We ran r2SCAN+U shifted to the HSE06 gap on triclinic NbW3(PO4)6 [No. 1] and found that its 589 nm index of refraction with vibration direction nearly normal to (001) is 1.77, its 589 nm refractive index along an indicatrix axis inclined at 52° to b is 1.82 and its refractive index for 589 nm light polarised at an angle of 22° to the a-axis is 1.86.
When ZnV2O4 [I41/a] is calculated with r2SCAN+U shifted to the HSE06 gap, the ordinary refractive index at 589 nm is 2.22 and the RI at 589 nm (along c) is 2.38.
When triclinic C14H16F2N2O3 [No. 2] is calculated with r2SCAN+rVV10 shifted to the HSE06 gap, the principal refractive index at 589 nm (axis inclined 37° to c) is 1.59, the refractive index for 589 nm light polarised at an angle of 50° to the a-axis is 1.71 and the refractive index for 589 nm light polarised at an angle of 41° to the a-axis is 1.85.
We ran r2SCAN+rVV10 shifted to the HSE06 gap on rhombohedral KOsBr6 [No. 166] and found that its ordinary refractive index at 589 nm is 2.41 and its RI at 589 nm (along c) is 2.83.